DFT results

Crystal  Space group  System  Method  Remark  Result
O-deficient site (V_O) with added S close to the a-Al₂O₃/a-InGaZnO₄ interface  -  at a depth of 0.4 Å in amorphous Al₂O₃ from interface 2  DFT-r2SCAN  one site in one model; a nearby site is lower; a lower state of another sort isn't counted; includes a wider rearrangement of the stack; not checked against measurements  energy released on binding a free S atom, with the defect in charge state +1 both before and after 3.01 eV
a-InGaZnO₄ obtained at a quenching rate of 270 K ps⁻¹  -  O atom (neighbours Zn at 1.92 Å (which has 4 O), In at 2.07 Å (5 O), In at 2.20 Å (6 O)), quenched, defect-free, sample ID 1, 1 eV broadening applied, energy calibrant: measured ZnO peak  r2SCAN with half a core hole  not checked against measurements; a learned potential made the glass  O K-edge XANES peak height (absolute cross section, peak 1 of 2) 1.12 Mb; O K-edge XAS peak cross-section (peak 2 of 2) 0.75 Mb
Si2N2O  Cmc21  C on N's site next to a vacancy of N, charge -1, spin 1/2, about C1 symmetry, nucleus: O with 2 Si at 1.62 to 1.64 Å, 1.64 Å from the atom with the most spin  PBEsol on HSE06 geometries  -  Fermi contact hyperfine coupling a_iso of ¹⁷O -29.3 MHz; axial component of the ¹⁷O hyperfine tensor, (A∥ − A_iso)/2 -6.33 MHz; eQV_zz/h at the ¹⁷O nucleus -4.99 MHz; local spin population from Voronoi analysis 0.042 electrons
gas-phase reaction Sr(tfac)2 → Sr(tfac) + tfac  -  tfac: trifluoroacetylacetonato  a collision-limit estimate on ωB97M-V//PBE0-D3(BJ)  not checked against measurements  upper bound on log10(k∞/s⁻¹) at 200 °C -36.6; upper bound on log10(k∞/s⁻¹) at 300 °C -26.6; upper bound on log10(k∞/s⁻¹) at 400 °C -19.6
gas-phase dissociative ionization e⁻ + Rh(EtCp)(C2H4) → Rh(C2H4)⁺ + EtCp + 2 e⁻  -  -  B2GP-PLYP-D3(BJ)//ωB97X-D3(BJ)  not checked against measurements  minimum energy thermochemically required for the reaction at 0 K 10.78 eV
Ti(CH3CH(CH3)O)3(CH3C(CH3)O) adsorbed on Si-terminated C49-TiSi2(021) (axes a < c < b)  -  -  rev-vdW-DF2  this method missed its lab check  formation energy (reference phases: Ti(s), CH₄(g), H₂O(g), H₂(g)) 2.42 eV
B(SiH₃)⁻(g) → B⁻(g) + SiH₃(g)  -  -  ωB97M-V//ωB97X-D3(BJ)  not checked against measurements  fragmentation energy at 0 K 3.17 eV
unsupported 8-cation-layer HfO₂ (011) slab cleaved from the monoclinic P21/c phase  -  2 F in place of one O, substitution density 3 per 37 Å² on each surface  r2SCAN+rVV10  not checked against measurements  average bond length of surface F bonded to 1 cation 1.87 Å; mean Bader charge on surface fluorine atoms coordinated to 1 cation -0.64 e; average bond length of 2-fold coordinated surface F 2.11 Å; mean Bader charge q_B of μ_2-F at the surface -0.73 e; average bond length of 3-fold coordinated surface F 2.20 Å; mean Bader charge q_B of μ_3-F at the surface -0.77 e
the gas-phase reaction VBr4 + H2O → VBr3(OH) + HBr  -  -  ωB97M-V//PBE0-D3(BJ)  not checked against measurements; the barrier from the reactants' complex may be much higher  single-step enthalpy barrier at 298 K from separated reactants 42.5 kJ/mol; G_TS − ΣG(separated reactants) at 298 K and 1 bar, one step 83 kJ/mol; G_TS − ΣG(separated reactants) at 500 K and 1 bar, one step 111 kJ/mol; G_TS − ΣG(separated reactants) at 700 K and 1 bar, one step 138 kJ/mol
an adatom of H on free-standing monolayer GaS  -  -  r2SCAN+rVV10  the same atoms are lower as another defect; not checked against measurements  uncharged-defect formation energy (μ from H₂ gas) 1.91 eV
gaseous ZnMe2(NHMe2)⁺  -  doublet, cation of: (dimethylamine)dimethylzinc  ωB97X-D3(BJ)  -  q_Hirshfeld(Zn) 0.54 e; lowest net Hirshfeld charge of an individual CH₃ ligand -0.08 e; most positive Hirshfeld charge of an individual coordinated methyl group 0.14 e; Hirshfeld charge on the dimethylamine ligand 0.40 e; Hirshfeld spin population ρ_spin(Zn) 0.13; lowest spin population on any one methyl ligand from Hirshfeld analysis 0.17
4H-SiC  -  Mo dopant on a C site, 4H polytype, hexagonal C site, charge state +2, Mo relaxed off-center, resembling a vacancy-interstitial pair, free-carrier scattering neglected, defect concentration 1×10²⁰ cm⁻³, RTA at 300 K  PBEsol (partly with r2SCAN force constants) + T-matrix and Boltzmann transport  the same calculation in r2SCAN missed its lab check on dopants that give free carriers; the defect's scattering is probably a little low; from a small supercell, whose images affect the defect strongly  frequency at which the cumulative κ_L reaches 50% of its total 2.0 THz; phonon MFP Λ at κ_cum/κ_L = 50% 1700 nm
Ru in place of one Ni atom in the top plane of the ferromagnetic Ni(111) surface  -  -  RPBE on rescaled rev-vdW-DF2 geometries  the same calculation in rev-vdW-DF2 missed its lab check on pure metals  incorporation energy of Ru in place of Ni with respect to crystalline Ru and ferromagnetic crystalline Ni 0.48 eV; impurity segregation energy, E(this site) − E(same site type 4.0 Å deep) 0.04 eV
interstitial H2O (molecular or as 2 OH) in a-In-Ga-Zn-O with In:Ga:Zn = 3:1:1  -  mean over sites beside voids, Fermi level at the conduction band minimum, against water vapour  HSE06 (relaxed in HSE06)  a learned potential made the glass; not checked against measurements, and a related check on crystals missed; without dispersion  formation energy (charge 0, as two hydroxyls) -0.90 eV; formation energy (charge 0, as a whole molecule) -0.42 eV
Cu(111) (clean surface)  -  ordered monolayer of the phosphonic acid C6H2F5O3P (R-PO(OH)2 → RPO3H* + ½ H2, R = pentafluorophenyl), coverage 3.64 molecules nm⁻², 2 per surface cell  rev-vdW-DF2  not checked against measurements  ΔE_rxn per molecule (vs uncoated surface + gas, negative if favourable) -1.67 eV; SAM formation energy per area vs the unfunctionalized surface and gas-phase precursor (favorable when negative) -6.1 eV/nm²; bare-surface work function Φ_0 5.05 eV
the gas-phase dissociative electron attachment e⁻ + RhH(OAc)2 → Rh(OAc)2 + H⁻  -  -  ωB97M-V//ωB97X-D3(BJ)  not checked against measurements  minimum energy thermochemically required for the reaction at 0 K 1.73 eV
gas-phase dissociative ionization e⁻ + GaMe(dmae) → GaMe⁺ + dmae + 2 e⁻  -  dmae: 2-dimethylaminoethoxo  r2SCAN-D4//ωB97X-D3(BJ)  not checked against measurements  minimum energy thermochemically required for the reaction at 0 K 10.46 eV
NiF2 adsorbed on Ni/Si-terminated NiSi(010) (axes b < a < c)  -  -  rev-vdW-DF2  this method missed its lab check on binding energies; some starts fell apart, so it may be short-lived  harmonic Gibbs free energy of adsorption at 10 Pa and 200 °C -2.01 eV; harmonic Gibbs free energy of adsorption at 10 Pa and 300 °C -1.75 eV; harmonic Gibbs free energy of adsorption at 10 Pa and 400 °C -1.50 eV
cubic Sc2O3  Ia-3  Cu on Sc's site, on the 8a site with 6 O neighbours at a mean 2.12 Å  r2SCAN with HSE06 band edges  less sure for a partly filled d or f shell; the host's gap may be too narrow; this method missed its lab check  trap level E_t − E_v (1+/0) 0.82 eV; trap depth E_c − E_t (1+/0) 4.87 eV; trap level E_t − E_v (0/1-) 2.28 eV; trap depth E_c − E_t (0/1-) 3.42 eV; trap level E_t − E_v (1-/2-) 3.77 eV; trap depth E_c − E_t (1-/2-) 1.93 eV
2H-WSe₂  P6₃/mmc, No. 194  Cl dopant on a Se site, 2H phase, at the experimental lattice parameters, q = +1  DFT-r2SCAN  -  avg. Bader charge (3 W sites, 2.5 Å from defect center) 1.11 e; Bader effective charge of an individual Se atom at a distance of 3.2 Å from the defect center -0.52 e; avg. Bader charge (6 Se sites, 3.3 Å from defect center) -0.53 e; avg. Bader charge (3 Se sites, 3.8 Å from defect center) -0.55 e; avg. Bader charge (2 W sites, 4.1 Å from defect center) 1.08 e; avg. Bader charge (4 Se sites, 4.6 Å from defect center) -0.51 e
O-vacancy defect in a sandwich of W(110), amorphous Al₂O₃ and W(110)  -  site in the amorphous Al₂O₃ film with 3 Al bonds, 3.7 Å from the electrode's outermost plane at interface 1, 8.8×10¹³ cm⁻²  LAK  one site in one model; unstable Bader basins  defect-induced gain in Bader electrons of the electrode 0.09
diamond cubic Si  Fd-3m  Tl on Si's site, charge 0, spin 1/2, about C3v symmetry, nucleus: Si with 4 Si at 2.35 to 2.36 Å, 7.89 Å from the atom with the most spin, mean of 3 alike  DD-PBE0 on HSE06 geometries  probably depends on the cell's size; the isotropic part lacks core polarization  Si-29 contact hyperfine constant -1.64 MHz; b(²⁹Si) (A∥ = a + 2b) -1.55 MHz
gas-phase dissociative electron attachment e⁻ + MoO2Cl2(OMe2) → MoO2Cl(OMe2) + Cl⁻  -  -  PBE0-D3(BJ)//ωB97X-D3(BJ)  not checked against measurements  minimum energy thermochemically required for the reaction at 0 K -0.03 eV
Au2Bi  Fd-3m  r2SCAN structure  PBEsol + Boltzmann transport with a constant mean free path  the same calculation in r2SCAN missed its lab check  effective carrier density derived from the magnitude of the averaged Hall coefficient at 295 K 2.69 ×10²² cm⁻³; Hall mobility per nm of mean free path at 295 K 0.942 cm² V⁻¹ s⁻¹